Computed values

## Pt2AuIn in P4/mmm
PET-OMat-S (machine-learned potential) results
lowest optical phonon at the zone centre (negative if imaginary): 76.63 cm⁻¹